DFT results

Boltzmann transport at a constant relaxation time (r2SCAN's bands fitted to HSE06's, with spin-orbit coupling) run on cubic NiP2 (Pa-3), temperature: 600, bands: hse06, doping: 21 finished: Seebeck coefficient with 10²¹ electrons per cm³ at 600 K from the bands alone = -83 μV/K, conductivity mass with 10²¹ electrons per cm³ at 600 K = 0.70 mₑ, complexity factor with 10²¹ electrons per cm³ at 600 K = 3.1, Seebeck coefficient with 10²¹ holes per cm³ at 600 K from the bands alone = 96 μV/K, conductivity mass with 10²¹ holes per cm³ at 600 K = 0.29 mₑ, complexity factor with 10²¹ holes per cm³ at 600 K = 14.7